Compound; Space group; System; Functional; Remark; Result
Mg2Sc3MnS8; R-3m, rhombohedral; at 3 GPa; r2SCAN meta-GGA; -; "DOS near E_F (about ±0.4 eV) 0.138 states/eV per atom; near-E_F spin polarization 99.91 %; largest local magnetic moment (spin contribution) 3.705 μ_B"
ScSeF; P6_3mc, hexagonal; -; r2SCAN meta-GGA; -; conduction-band effective mass 1.76 m_0
Pb6SSeTe4; Cm, monoclinic; -; SCAN+rVV10; doubtful: it includes the strain energy of another functional's geometry; ΔE_f -0.4 eV/atom
HfOSe; P4/nmm, tetragonal; -1.5% biaxial strain in the (110) plane; DD-r2SCANH; -; computed band-gap energy 1.6 eV